cubic perovskite CsCdBr3 [Pm-3m] by DFT (LDA) → mean electron effective mass 0.13 m_e
CdBe2S3 [Cc] by hybrid DFT (HSE06) → mean electron effective mass 0.41 m_e
Sc2S2BrI [Pmm2] by r²SCAN+D3(BJ) (remark: doubtful) → mean electron effective mass 1.84 m_e
GaCl [C2/m], nanosheet, 1 layer by rVV10 → mean electron effective mass 0.05 m_e
BaSrLa2CoTe2O12 [R3] by LDA+U → mean electron effective mass 0.62 m_e
ScOBr [Pmmn], nanosheet, 3 layers by rVV10 → mean electron effective mass 1.13 m_e
GeC [P42/mnm] by r²SCAN+D3(BJ) (remark: doubtful) → mean electron effective mass 0.36 m_e
CdBeMgSe3 [Cc] by DFT-PBEsol → mean electron effective mass 0.16 m_e
WAlLaO6 [P312] by HISS+SOC → mean electron effective mass 1.24 m_e
RhSeI [P21/m] by DFT (LDA) (remark: doubtful: it relaxed to a cell whose proportions differ from the given one's by over 8%) → mean electron effective mass 0.28 m_e
PtCa2O4 [Pbam] by r²SCAN+rVV10 → mean electron effective mass 0.97 m_e
CuCs4Br3 [Cmmm] by MS1 (remark: doubtful) → mean electron effective mass 0.68 m_e
CsHSe [P21/m] by DFT (r2SCAN) → mean electron effective mass 0.38 m_e
CdLiCsTe2 [I-4m2] by DFT (r2SCAN) → mean electron effective mass 0.21 m_e
Sb2SeS2, nanosheet by DFT-PBEsol → mean electron effective mass 0.19 m_e
CuScOS [R-3m] by DFT (LDA) → mean electron effective mass 1.30 m_e